First-principles data

Cu3Mn (Cmmm, orthorhombic), ε_[010] = -0.75%, uniaxial by GGA-PBEsol (remark: not the ground state) => longest Cu–X distance (X = first-shell neighbor) 2.592 Å, ⟨ε⊥⟩ 0.310 %